Computed values

| Formula | Space group | Case | Functional | Effective mass of electrons [m0] |
|---|---|---|---|---|
| LaYAl2O6 | I-42m | +3% biaxial strain in the (100) plane | PBEsol | 0.66 |
| TiSiO4 | F-43m | - | PBEsol+U | 3.35 |